r2SCAN gives NaCl-type scandium antimonide a Drude plasma frequency calculated with r2SCAN of 2.63 eV, a line resistivity at 8 nm linewidth and 300 K (square cross-section, r2SCAN) of 62.7 μΩ cm, a r2SCAN electron-phonon resistivity at 77 K in the Ziman approximation of 2.23 μΩ cm, a phonon-limited (1/ρ)(dρ/dT) at T = 300 K from r2SCAN of 0.37 % per K, a Drude relaxation time at 300 K (r2SCAN) of 42.0 fs and a ratio of the largest to the smallest principal resistivity calculated with r2SCAN of 1.
r2SCAN predicts that cubic Zr₄Ni₄Pb₃Bi in P4̄3m has an ω_log (r2SCAN) of 18.2 meV and a λ × mean-squared phonon energy of 60 meV².